Q: What does r2SCAN give for interstitial Mn in HfC in Fm-3m?
A: The QTAIM atomic charge q(Mn) is 0.65 e, the magnetic moment on the Mn atom is 2.34 Bohr magnetons, the Ω_rel is 18.7 Å3, the minimum Mn-C distance is 1.95 Å and the minimum Mn-Hf distance is 2.36 Å.